Task: estimate the r2SCAN with HSE06 band edges result for a Sr dopant on a Si site (Sr_Si) in sinoite (disilicon dinitride oxide) (under the most favourable growth conditions for the dopant, Δμ_Sr = -3.13 eV and Δμ_Si = -1.6 eV relative to the elemental phases) (remark: not converged with the cell's size; not checked against measurements).
Answer: energy of formation for net charge +2 with the electron chemical potential at the VBM 6.37 eV, energy of formation for net charge 0 with the electron chemical potential at the VBM 9.16 eV and energy of formation for net charge -2 with the electron chemical potential at the VBM 13.13 eV